First-principles data

PET-OMat-S (machine-learned potential) run on MnPdNi₆ (space group No. 123) finished: K0 = 178 GPa
Tersoff (force field) run on diamond cubic silicon (space group No. 227) finished: K0 = 99 GPa; vs observed: bulk modulus = 98 GPa (diamond)